Computed values

amorphous SiO2 surface bearing 4.1 OH groups per nm², reaction O-H* + MoO2Cl2 → O-MoO2Cl* + HCl at a full inhibitor layer of methanesulfonic acid (bound by MeSO3H + OH* → CH3SO3* + H2O; 3.4 per nm²), 1.45 nm² surface unit cell | optB88-vdW//r²SCAN+rVV10 (remark: not checked against measurements; one patch of a glass that a learned potential made; the slab has a lower form) | ΔETS (vs. separated reactants) 1.32 eV | activation energy Ea referenced to the adsorbed state 2.03 eV | reaction energy with the products still adsorbed, referenced to the separated reactants 0.15 eV | E(separated products) − E(separated reactants) 0.54 eV